Relaxed structures from a DFT study of interstitial O near the interface of SiO2 on the polar faces of 4H-SiC

They can include metastable forms and reference structures, such as a clean host or a free molecule. Learned potentials proposed many of the starting structures, and made any amorphous part.

A periodic cell (C182H16O127Si240), relaxed in HSE06:
565
Lattice="10.6704 11.089 0 -11.524 11.089 0 -0.8096 0.6209 25.9901" pbc="T T T"
C 4.057 4.635 0.513
C 3.63 15.722 0.511
C 3.165 7.626 0.637
C 2.739 18.714 0.637
C 0.967 5.301 0.734
C -4.945 6.863 0.715
C 6.153 6.864 0.713
C -2.827 9.031 0.716
C 8.273 9.032 0.715
C -3.562 12.136 0.745
C 7.535 12.137 0.744
C -6.592 12.724 0.662
C 4.507 12.721 0.658
C 0.542 16.39 0.734
C 1.885 2.382 0.775
C -1.085 3.053 0.803
C -1.915 6.068 0.817
C 0.179 8.29 0.817
C -5.795 9.818 0.797
C 5.303 9.818 0.792
C -8.781 10.562 0.774
C 2.316 10.562 0.773
C -0.675 11.201 0.786
C 10.423 11.204 0.781
C 1.458 13.47 0.774
C -1.512 14.142 0.807
C -4.493 14.98 0.789
C 6.603 14.98 0.791
C -2.34 17.159 0.814
C -0.245 19.38 0.816
Si 2.749 5.853 1.18
Si -7.899 13.988 1.245
Si 3.199 13.986 1.242
Si 2.323 16.941 1.18
Si -6.225 8.087 1.343
Si 4.873 8.088 1.34
Si -4.066 10.327 1.285
Si 7.032 10.328 1.281
Si -5.79 16.22 1.301
Si 5.306 16.218 1.303
Si 0.605 3.58 1.398
Si -2.363 4.321 1.402
Si -0.229 6.585 1.447
Si -3.247 7.321 1.36
Si 1.892 8.82 1.354
Si -1.119 9.5 1.391
Si -7.065 11.045 1.376
Si 4.032 11.044 1.372
Si -10.066 11.752 1.395
Si 1.03 11.751 1.395
Si -4.929 13.266 1.362
Si 6.168 13.265 1.362
Si 0.179 14.669 1.398
Si -2.789 15.411 1.4
Si -0.654 17.675 1.446
Si -3.672 18.412 1.357
Si 1.467 19.909 1.355
Si -1.543 20.591 1.389
Si -1.893 12.455 1.513
Si 9.204 12.456 1.511
C 2.748 5.845 3.13
C 2.323 16.933 3.131
C -3.224 7.32 3.241
C -6.222 8.074 3.226
C 4.875 8.075 3.221
C 1.903 8.807 3.239
C -4.066 10.314 3.201
C 7.033 10.316 3.197
C 4.033 11.038 3.249
C -4.931 13.242 3.246
C 6.166 13.242 3.246
C -7.905 13.989 3.17
C 3.193 13.988 3.169
C -5.798 16.203 3.2
C 5.298 16.202 3.203
C -3.649 18.411 3.238
C 1.478 19.896 3.241
C 0.618 3.611 3.273
C -2.363 4.359 3.272
C -0.224 6.573 3.298
C -1.101 9.522 3.27
C -7.064 11.038 3.252
C -10.056 11.759 3.272
C 1.04 11.758 3.271
C -1.924 12.478 3.344
C 9.175 12.479 3.343
C 0.192 14.699 3.273
C -2.79 15.449 3.27
C -0.648 17.663 3.297
C -1.524 20.613 3.268
Si 2.34 4.129 3.826
Si 4.446 6.344 3.825
Si -4.508 8.573 3.842
Si 6.59 8.575 3.836
Si -6.216 14.479 3.847
Si 4.881 14.478 3.848
Si 1.914 15.216 3.826
Si 4.02 17.432 3.829
Si 0.21 1.897 3.929
Si -0.654 4.846 3.898
Si -3.662 5.596 3.86
Si 1.495 7.074 3.855
Si -1.519 7.805 3.895
Si -7.491 9.309 3.874
Si 3.604 9.31 3.869
Si 0.615 10.027 3.886
Si -2.375 10.752 3.907
Si 8.725 10.753 3.905
Si -5.355 11.52 3.87
Si 5.743 11.52 3.866
Si -8.34 12.271 3.865
Si 2.757 12.27 3.862
Si -0.218 12.986 3.928
Si -3.227 13.725 3.895
Si 7.87 13.724 3.897
Si -1.079 15.935 3.896
Si -4.088 16.687 3.856
Si 1.071 18.163 3.856
Si -1.943 18.896 3.892
Si 0.192 21.117 3.887
C 2.343 4.13 5.734
C -3.657 5.598 5.75
C 4.451 6.349 5.726
C 1.491 7.077 5.748
C -4.51 8.568 5.74
C 6.589 8.57 5.733
C -6.212 14.475 5.744
C 4.885 14.472 5.747
C 1.917 15.216 5.735
C -4.082 16.69 5.744
C 4.026 17.434 5.732
C 1.069 18.165 5.749
C 0.202 1.9 5.801
C -0.655 4.852 5.774
C -1.516 7.809 5.775
C -7.49 9.308 5.767
C 3.605 9.308 5.76
C 0.618 10.032 5.778
C -2.377 10.756 5.785
C 8.724 10.758 5.782
C -5.356 11.509 5.76
C 5.742 11.508 5.756
C -8.339 12.266 5.766
C 2.756 12.264 5.762
C -0.228 12.988 5.798
C -3.228 13.725 5.772
C 7.87 13.723 5.775
C -1.08 15.942 5.771
C -1.938 18.9 5.771
C 0.196 21.121 5.78
Si 0.641 3.633 6.382
Si -2.37 4.364 6.375
Si 2.761 5.85 6.38
Si -0.218 6.581 6.372
Si -3.236 7.33 6.366
Si -6.214 8.068 6.376
Si 4.883 8.072 6.367
Si -9.188 8.8 6.393
Si 1.905 8.802 6.389
Si -1.09 9.533 6.402
Si -4.086 10.279 6.401
Si 7.015 10.281 6.395
Si -7.061 11.029 6.399
Si 4.036 11.029 6.39
Si -10.039 11.76 6.409
Si 1.053 11.76 6.404
Si -1.947 12.486 6.386
Si 9.153 12.487 6.388
Si -4.939 13.231 6.377
Si 6.158 13.228 6.378
Si -7.911 13.988 6.386
Si 3.185 13.983 6.388
Si 0.213 14.72 6.38
Si -2.796 15.454 6.368
Si -5.795 16.207 6.354
Si 5.301 16.202 6.363
Si 2.336 16.934 6.384
Si -0.641 17.671 6.369
Si -3.66 18.422 6.357
Si -1.512 20.624 6.4
C -0.213 6.587 8.247
C -3.239 7.336 8.24
C -2.791 15.453 8.241
C -5.797 16.213 8.233
C 5.299 16.202 8.245
C -0.635 17.676 8.242
C -3.66 18.432 8.23
C 0.647 3.635 8.258
C -2.365 4.362 8.251
C 2.758 5.853 8.274
C -6.212 8.065 8.271
C 4.887 8.073 8.259
C -9.187 8.799 8.283
C 1.905 8.804 8.277
C -1.089 9.539 8.284
C -4.088 10.283 8.293
C 7.017 10.285 8.284
C -7.062 11.027 8.298
C 4.035 11.025 8.284
C -10.038 11.763 8.298
C 1.051 11.763 8.291
C -1.95 12.483 8.255
C 9.154 12.485 8.257
C -4.942 13.224 8.256
C 6.156 13.217 8.258
C -7.909 13.986 8.282
C 3.187 13.976 8.284
C 0.218 14.719 8.255
C 2.333 16.93 8.28
C -1.508 20.631 8.281
Si -1.054 3.111 8.848
Si -1.935 6.12 8.826
Si -1.485 14.198 8.843
Si 6.567 14.948 8.834
Si -4.531 14.96 8.822
Si -2.36 17.212 8.812
Si 1.054 5.354 8.909
Si -4.935 6.831 8.893
Si -7.909 7.563 8.92
Si 3.189 7.577 8.911
Si 0.197 8.306 8.9
Si -2.804 9.049 8.906
Si -5.792 9.782 8.933
Si 5.311 9.791 8.918
Si -8.763 10.522 8.927
Si 2.332 10.529 8.913
Si -11.756 11.272 8.909
Si -0.666 11.27 8.907
Si -3.652 12.012 8.914
Si 7.452 12.011 8.913
Si 4.458 12.743 8.937
Si -6.64 12.755 8.936
Si -9.61 13.498 8.923
Si 1.483 13.492 8.922
Si -7.488 15.713 8.908
Si 3.607 15.696 8.917
Si 0.626 16.436 8.906
Si -5.358 17.933 8.879
Si -0.226 19.394 8.9
Si -3.222 20.143 8.9
C -1.04 3.099 10.706
C -1.937 6.126 10.672
C -1.474 14.184 10.7
C 6.561 14.932 10.682
C -4.537 14.962 10.666
C -2.361 17.221 10.654
C 1.053 5.352 10.817
C -4.936 6.823 10.789
C -7.907 7.551 10.825
C 3.195 7.586 10.813
C 0.192 8.302 10.789
C -2.809 9.049 10.799
C -5.798 9.774 10.844
C 5.316 9.794 10.82
C -8.766 10.515 10.822
C 2.329 10.533 10.799
C -11.754 11.283 10.798
C -0.672 11.278 10.796
C -3.652 12.019 10.821
C 7.46 12.014 10.819
C -9.609 13.51 10.826
C 1.48 13.499 10.825
C -7.481 15.729 10.807
C 3.612 15.691 10.822
C 0.621 16.427 10.812
C -5.353 17.939 10.771
C -0.228 19.386 10.786
C -3.217 20.145 10.792
C 4.458 12.739 10.863
C -6.64 12.769 10.86
Si -2.363 4.357 11.089
Si -2.787 15.457 11.075
Si -1.503 1.43 11.45
Si -5.324 5.08 11.388
Si 2.764 5.867 11.446
Si -0.26 6.568 11.395
Si -3.222 7.301 11.39
Si 1.895 8.811 11.413
Si -1.089 9.546 11.393
Si -4.086 10.285 11.443
Si 7.029 10.286 11.435
Si -10.04 11.774 11.41
Si 1.042 11.767 11.404
Si -1.942 12.518 11.449
Si 6.185 13.248 11.445
Si -4.909 13.287 11.429
Si -5.747 16.207 11.374
Si -0.688 17.651 11.379
Si -3.636 18.402 11.374
Si 1.474 19.865 11.432
Si -1.497 20.64 11.395
Si 0.607 3.63 11.455
Si -6.21 8.038 11.481
Si 4.904 8.074 11.456
Si -7.069 11.026 11.47
Si 4.025 11.002 11.476
Si -7.92 14.031 11.483
Si 3.175 13.983 11.496
Si 0.172 14.708 11.45
Si 2.332 16.915 11.455
C -2.357 4.339 12.811
C -2.771 15.454 12.795
C -5.269 5.03 13.268
C 2.777 5.909 13.348
C -0.292 6.54 13.294
C -3.213 7.273 13.284
C 1.873 8.816 13.284
C -1.09 9.56 13.261
C -4.1 10.293 13.329
C 7.035 10.281 13.323
C -10.022 11.782 13.265
C 1.044 11.767 13.26
C -4.854 13.366 13.342
C -5.696 16.216 13.251
C -0.735 17.605 13.269
C -3.613 18.376 13.266
C 1.416 19.794 13.307
C -1.477 20.659 13.265
C -1.506 1.455 13.423
C 0.566 3.635 13.408
C -6.187 7.948 13.421
C 4.924 8.075 13.396
C 4.025 10.98 13.4
C -7 11.301 13.355
C -1.949 12.545 13.425
C 6.208 13.244 13.373
C -7.947 14.135 13.43
C 0.129 14.705 13.4
C 2.344 16.903 13.361
C 3.159 13.989 13.454
Si -0.904 4.796 13.84
Si -3.46 5.429 13.791
Si -1.516 7.816 13.841
Si -1.329 15.887 13.828
Si -3.872 16.549 13.773
Si -1.918 18.912 13.829
Si -2.736 2.878 13.867
Si 4.555 6.327 13.912
Si 1.411 7.101 13.888
Si -10.432 10.045 13.888
Si 0.609 10.052 13.879
Si -2.38 10.775 13.925
Si 8.747 10.776 13.925
Si -5.267 11.664 13.935
Si -8.375 12.413 13.943
Si -3.147 14.01 13.853
Si -6.162 14.562 13.938
Si 4.129 17.286 13.931
Si 0.941 18.076 13.904
Si 0.227 1.875 13.994
Si 2.236 4.26 14.026
Si -4.465 8.526 13.971
Si 6.673 8.534 13.95
Si 3.555 9.224 14.026
Si 5.753 11.507 13.967
Si 2.732 12.224 13.957
Si -0.21 12.956 13.99
Si 4.932 14.458 13.954
Si 1.815 15.243 14.039
Si -7.647 8.804 14.21
O -7.239 10.332 14.387
C -2.376 4.403 15.128
C -2.795 15.518 15.115
H 1.251 7.172 15.336
H 0.764 18.067 15.356
O 4.791 6.18 15.54
O -1.573 7.942 15.47
O -10.324 10.226 15.523
O 0.663 10.211 15.524
O -5.357 11.683 15.543
O -1.968 19.029 15.459
O 1.976 4.518 15.644
O -6.357 6.034 15.565
O -4.121 8.557 15.596
O 7.006 8.559 15.58
O 3.325 8.944 15.642
O -2.372 10.509 15.554
O 8.755 10.506 15.555
O 5.646 11.511 15.586
O 2.521 12.108 15.587
O -8.591 12.297 15.571
O -0.004 12.739 15.65
O 5.101 14.632 15.587
O -6.002 14.747 15.57
O 0.399 1.631 15.654
O -7.941 8.372 15.735
O 1.557 15.488 15.66
Si -2.622 9.001 16.12
Si -3.021 20.083 16.115
H -2.393 4.44 16.213
Si 1.097 11.626 16.217
Si -9.954 11.666 16.204
H -2.812 15.554 16.2
Si 4.723 15.885 16.534
Si -6.341 16.021 16.507
H -0.714 1.729 17.073
Si 2.393 5.148 17.084
O 2.433 6.761 17.082
Si 3.077 8.249 17.101
Si -5.32 11.836 17.128
H -1.121 12.845 17.111
Si 5.795 11.82 17.151
Si 1.925 16.012 17.152
Si -8.144 8.003 17.287
O 7.031 12.84 17.33
O -4.08 12.825 17.396
O 3.428 15.482 17.415
O -7.65 15.671 17.384
O 1.896 17.609 17.36
O -5.255 16.371 17.645
O -4.878 5.202 17.667
O -2.35 8.948 17.685
O -6.652 12.547 17.731
O -2.754 20.013 17.68
O 4.536 8.176 17.777
O -5.147 10.344 17.759
O -9.808 11.454 17.797
O 1.225 11.488 17.819
O 4.466 12.544 17.75
O -6.672 8.099 17.935
O 6.057 10.392 17.883
O -1.071 1.553 17.954
O -1.5 12.606 17.965
O -9.137 8.977 18.109
O 2.086 9.1 18.056
O 1.504 4.6 18.318
O 1.024 15.368 18.324
Si -2.904 13.223 18.413
Si 8.184 13.24 18.389
O -2.397 3.775 18.511
O -2.793 14.847 18.498
Si -5.568 9.041 18.632
Si 5.582 9.038 18.638
O -2.166 6.481 18.718
O -2.55 17.549 18.717
Si -2.725 7.991 18.926
Si -9.633 10.283 18.931
Si 1.486 10.316 18.939
Si -3.119 19.056 18.925
O -4.337 8.062 18.997
O -4.73 19.13 19.018
Si -6.985 13.307 19.126
Si 4.151 13.244 19.181
Si -5.634 16.118 19.24
Si -5.245 4.992 19.27
O -8.545 13.701 19.258
O 2.587 13.566 19.407
O -6.05 14.571 19.395
Si -2.419 5.069 19.486
O 5.047 14.53 19.478
Si -2.806 16.135 19.48
Si 1.879 3.718 19.64
O 0.079 10.019 19.665
Si 1.436 14.64 19.719
H -6.671 17.022 19.729
H 4.368 16.974 19.733
O -0.378 21.163 19.668
O -3.33 12.543 19.815
O 7.756 12.547 19.787
O 4.87 9.474 20.008
O -6.168 9.589 20.012
O -3.895 5.221 20.132
O -8.566 10.605 20.128
O -4.284 16.288 20.121
O 0.523 3.018 20.177
O 2.536 10.635 20.155
O -2.072 8.617 20.25
O 4.622 12.162 20.27
O -6.591 12.261 20.282
O 0.097 13.952 20.308
O -2.469 19.678 20.251
O -1.33 4.845 20.649
O -1.705 15.89 20.63
Si 4.085 10.704 20.675
Si -7.035 10.767 20.667
Si -1.008 9.689 20.815
Si -1.44 20.779 20.819
O 2.435 4.657 20.868
O 1.96 15.69 20.87
Si -0.518 3.596 21.288
O -1.834 10.978 21.337
O 9.226 10.96 21.334
Si -2.855 12.238 21.317
Si 8.244 12.249 21.29
Si -0.954 14.643 21.344
O -1.547 2.45 21.74
O 1.057 6.691 21.763
O -2.032 13.55 21.804
O 0.629 17.766 21.761
O -0.247 8.997 22.065
O -0.657 20.09 22.06
Si 1.658 5.24 22.172
O 4.532 10.64 22.231
O -6.607 10.69 22.228
O -4.189 11.993 22.218
O 6.918 12.028 22.214
Si 1.214 16.31 22.177
O 0.415 4.213 22.481
O -0.033 15.3 22.524
Si 0.197 7.626 22.764
Si -0.224 18.713 22.759
Si -5.491 11.516 23.077
Si 5.623 11.517 23.068
O -1.121 6.783 23.224
O -1.546 17.877 23.222
O 2.536 5.489 23.508
O 2.113 16.566 23.499
O 4.78 12.643 23.832
O -6.301 12.656 23.855
O 1.148 7.919 24.047
O 0.73 19.002 24.041
O -2.267 4.461 24.129
O -2.694 15.554 24.134
O -7.399 14.79 24.247
O 3.706 14.786 24.246
O -1.346 2.032 24.342
O -6.026 5.997 24.325
O -7.162 8.19 24.288
O -4.42 8.244 24.308
O 3.932 8.189 24.288
O -4.952 10.639 24.309
O 6.172 10.66 24.31
O -6.452 17.088 24.326
O -4.851 19.341 24.304
O -8.723 10.118 24.354
O 2.376 10.12 24.352
O -2.399 10.39 24.362
O -0.006 11.245 24.358
O -11.099 11.255 24.355
O -8.897 12.674 24.387
O 2.193 12.677 24.387
O -1.755 13.128 24.358
O -2.81 21.465 24.363
Si -1.505 5.874 24.495
Si -1.93 16.968 24.493
Si -7.845 16.264 24.616
Si 3.253 16.259 24.613
Si -5.782 7.517 24.839
Si 5.314 7.519 24.837
Si -8.658 8.564 24.778
Si 2.436 8.566 24.778
Si -7.445 13.294 24.769
Si 3.652 13.288 24.762
Si -3.79 9.676 24.854
Si 7.316 9.676 24.853
Si -9.6 11.326 24.924
Si 1.494 11.325 24.922
Si -1.468 11.631 24.916
Si 9.631 11.631 24.91
Si -2.304 3.123 25.071
Si -2.726 14.214 25.076
O -0.098 5.664 25.314
O -0.524 16.757 25.314
O -2.54 6.764 25.376
O -4.073 13.231 25.36
O 7.013 13.239 25.359
O -2.964 17.859 25.373
H 0.993 3.011 25.671
H -0.651 8.867 25.713
H -6.635 10.45 25.695
H 4.463 10.451 25.689
H 0.565 14.099 25.67
H -5.273 15.587 25.685
H 5.824 15.588 25.687
H -1.074 19.957 25.712
